Within DFT-r2SCAN, orthorhombic Mn3N (010) [Cmmm] (slab: large) is found to have a ΔE_C* (r2SCAN) of 1.40 eV, a ΔE_O* (r2SCAN) of -1.09 eV and a r2SCAN-calculated ΔΔE_ads(C − O) of 2.48 eV. cubic HfRu8Si7 (110) [Pm-3m] (slab: large) was studied in DFT-r2SCAN, where its ΔE_C* (r2SCAN) equals 2.57 eV, its ΔE_O* (r2SCAN) equals -0.98 eV and its r2SCAN-calculated ΔΔE_ads(C − O) equals 3.55 eV.